First-principles data

formula & space group & system & method & remark & result \\
\hline
Fe2O7P2 & - & thin film exposing the (010) face, ~12 Å thick, outermost Fe replaced by Cr & DFT (PBEsol) & - & calculated E_gap 0.0 eV \\
NbS2Se2W & No. 156 & - & hybrid DFT (HSE06) & - & DOS within ~0.4 eV of EF 0.310 states/eV per atom \\
Ca2Pd2Bi & P4/mbm & (100) surface, 11.6 Å film & r2SCAN+rVV10+SOC & - & calculated E_gap 0.0 eV \\
AgBi2Pt & No. 164 & - & r2SCAN+SOC & - & cell volume per atom 25 Å³/atom \\
Rh3Sn (10-10) surface & No. 194 & d_slab = 9.6 Å & hybrid DFT (HSE06) & - & calculated E_gap 0.0 eV \\
AgMgPdPt & No. 47 & - & DFT (LDA) & - & DOS within ~0.4 eV of EF 0.418 states/eV per atom \\
ordered BaHf0.5Zr0.25Ti0.25S3 & No. 107 & - & vdW-DF-cx & doubtful: it includes the strain energy of another functional's geometry & ΔHf -2.1 eV per atom \\
Ba2GaTe4 & P21/m & Bi substituting for Te (site 2 of 3), 1 in 16 & PET-OMat-S (machine-learned potential) & doubtful: the cells may differ in a second way, such as a distortion that only some of them made, so their differences needn't come from the stated change & ΔE_sub 2.0 eV \\
BCo6Sn2 & No. 225 & - & DFT (PBEsol) & - & compression modulus 205 GPa \\
Pd5V4 (001) surface & No. 139 & d_slab = 3.7 Å & DFT (r2SCAN) & - & DOS within ~0.2 eV of EF 1.108 states/eV per atom \\
Hf5C4O & C2/m & - & MVS & - & DOS within ~0.4 eV of EF 0.187 states/eV per atom \\
ordered HgGeP1.5As0.5 & No. 5 & Si substituting for P (site 2 of 2), 1/12 substitution & DFT (LDA) & doubtful: it includes the strain energy of another functional's geometry & ΔE_sub 0.7 eV \\
Cr3GaSe8Ti & No. 160 & neutral Ga interstitial, periodic cell with 26 atoms & hybrid DFT (HSE06) & - & calculated electronic gap between occupied and empty levels 0.000 eV; net μ_spin per cell 19 Bohr magnetons; maximum local spin moment 3.203 Bohr magnetons \\
GeTe4Ti & No. 36 & 2D sheet, 2 ML & r2SCAN+D3(BJ) & doubtful & orientationally averaged effective hole mass (harmonic average) 0.667 m0 \\
orthorhombic CuO2Sr & - & - & PBEsol+DMFT & - & maximum PM-phase persistent d-shell moment 0.795 Bohr magnetons; instantaneous d-shell moment (maximum over sites) 0.922 Bohr magnetons \\
ordered ZnSiAs0.5P1.5 & No. 5 & - & DFT (PBEsol) & - & θD from the mean sound velocity 456.8 K \\